Computed values

* near-interfacial V_O in an amorphous HfO2/InGa3Zn2O8 bilayer, both layers amorphous, 0.9 Å into the amorphous HfO2 from interface 2, total charge +1, reaction: H in the O vacancy → the vacancy + H on a nearby anion: r2SCAN + harmonic transition-state theory (remark: one path at one site in one model; only H's modes are counted; no tunnelling; not checked against measurements) k_H/k_D for the forward reaction at 125 °C 1.7, k_H/k_D for the forward reaction at 400 °C 1.5
* wurtzite Zn0.67Mg0.33O with Sr on 4.17% of the cation sites, stress-free, one quasi-random Zn30Mg16Sr2O48 cell: r2SCAN+rVV10 (remark: not checked against measurements) electromechanical coupling factor kt² 14.6 %
* a free-standing (111) film of 5 cation layers cut from cubic (Fm-3m) ZrO2, in-plane lattice relaxed, with areas as cut, bare, held to its symmetry: r2SCAN+rVV10 (remark: not checked against measurements; keeps its phase only while its symmetry is held) separation of cation layers 1 and 2 (layer 1 outermost, mean of the two faces) 2.972 Å, separation of cation layers 2 and 3 (layer 1 outermost, mean of the two faces) 3.024 Å
* wz-Zn0.67Mg0.33O with Ga and compensating vacancies on 12.5% and 6.25% of the cation lattice sites, respectively, unstressed, disorder represented by a single Zn23Mg16Ga6O48 quasirandom cell: HSE06 (remark: not checked against measurements) v_L along c at constant D 6.27 km/s
* Ga-Zn-O in the amorphous phase (Ga:Zn at. ratio 2:1), O atom (bonded to 2 Ga and 1 Zn; 3.95 Å from the defect) at an O vacancy (charge +2; the missing O was bonded to 2 Ga and 1 Zn; nearest metals Zn at 2.6 Å, Ga at 2.9 Å, Ga at 3.0 Å, Ga at 3.1 Å and Ga at 3.2 Å): r2SCAN (remark: such values missed their lab check; a learned potential made the glass) NQCC C_Q for ¹⁷O 5.03 MHz, asymmetry parameter of the nuclear quadrupole interaction 0.62
* gallium sesquioxide (C2/m), monoclinic β-gallia structure with a > c > b and β = 104°, sheared along [010] on (100), all other stresses zero: r2SCAN (remark: past the first instability in r2SCAN) d(Ga–O) of the most stretched bond at shear strain γ = 15.8% 2.229 Å
* electron-impact cracking of SOF4 gas to SOF3⁺ + F + 2e⁻: ωB97M-V//ωB97X-D3(BJ) (remark: not checked against measurements) E_th (thermochemical, 0 K) 12.37 eV
* gaseous Cr(hfac)3, from the crystal with space group P21/c, 4 formula units per primitive cell: r2SCAN on an unrelaxed geometry taken from a crystal energy of the S = 1/2 state relative to the S = 3/2 state 104 kJ/mol, energy of the S = 5/2 state relative to the S = 3/2 state 271 kJ/mol
* bare W(110), reaction MoCl5 → MoCl4* + Cl* at a full inhibitor layer of 1,3-dimethylimidazol-2-ylidene (bound by IMe → C5H7N2* + ½ H2; 3.4 per nm²), 1.48 nm² cell: r2SCAN+rVV10 (remark: not checked against measurements; an unconfirmed saddle; the inhibitors move aside, over an unknown barrier) apparent activation energy relative to the separated reactants -3.21 eV, activation energy from the adsorbed state 0.22 eV, ΔE_TS = E_TS(with inhibitor) − E_TS(without inhibitor), best site on each surface 3.55 eV
* alpha-quartz silicon(IV) oxide (P3221), silver interstitial, μ_tot(q = +1) = 0 μB, μ_tot(q = 0) = 1 μB: r2SCAN (remark: one charge is never the lowest (negative U); from an extrapolated curve; such values missed their lab check) E(q = 0, R_eq of q = +1) − E(q = 0, R_eq of q = 0) 1.25 eV
* electron-impact cracking of Nb(OH)3 gas to Nb(OH)2⁺ + OH + 2e⁻: ωB97M-V//ωB97X-D3(BJ) (remark: not checked against measurements; a ground state's spin is unsure) E_th (thermochemical, 0 K) 11.52 eV
* aqueous-phase scission of the silicon–germanium bond in SiH2F-GeH3 (a molecular model for SiGe) by the F⁻ ion, extra explicit waters: 3, etchant: 1 M, mechanism: associative: r2SCAN-D4/SMD//B3LYP-D4 (remark: this method missed its lab check; the change with temperature is unreliable; ωB97M-V's barriers for Ge and SiGe are far above those from measured etch rates) log₁₀(k_TST/s⁻¹) per bond (80 °C, [etchant] = 1 M) 4.5
* tetragonal rutile tin(IV) oxide, aluminum interstitial: r2SCAN with HSE06 band edges + a hydrogenic model with r2SCAN's band mass (remark: a lower state may be missing; an unsure finite-size correction; the host's gap may be too narrow) charge-state transition level (+3/+2) referenced to the VBM 2.63 eV, charge-state transition level (+3/+2) under the CBM 0.22 eV
* dissociative electron attachment to gas-phase GeCl3(NH2) yielding GeCl2(NH2)⁻ + Cl: PBE0-D3(BJ)//ωB97X-D3(BJ) (remark: not checked against measurements) E_th (thermochemical, 0 K) 0.81 eV
* the gas-phase dissociative electron attachment e⁻ + W(tBu)F5 → W(tBu)F4 + F⁻: B2GP-PLYP-D3(BJ)//ωB97X-D3(BJ) (remark: not checked against measurements) E_th (thermochemical, 0 K) 0.89 eV
* t-HfO2 (101) slab in vacuum (P42/nmc, 8 cation layers), indices w.r.t. 3.6×3.6×5.2 Å cell, O swapped for 2 F on both sides, 4× per side per 45 Å²: r2SCAN+rVV10 (remark: not checked against measurements; it may have no barrier to the lower form; only metastable) interlayer spacing between cation layers 7 and 8 (numbered from the surface with the higher vacuum level) 3.188 Å